Crystal & Space group & Method & Remark & Result & lab value \\
\hline
rock-salt SnTe & Fm-3m & optB86b-vdW & too near zero to be told from an imaginary frequency; without LO-TO splitting & maximum zone-center phonon frequency (no LO-TO splitting) 11 1/cm & zone-centre TO phonon 3.2 meV (rock salt, 4 K) \\
zinc blende cadmium sulfide & #216 & PBE & - & v_L 4.08 km s⁻¹; v_T 1.95 km s⁻¹; Debye temperature (Θ_D) 217 K & CdS (P63mc): longitudinal speed of sound 4.5 km/s (single crystal, 300 K, piezoelectrically active mode), Debye temperature 216 K (calorimetric, low-temperature limit, T = 0; Mn impurity present); CdS (wurtzite, P63mc): transverse speed of sound 1.84 km/s \\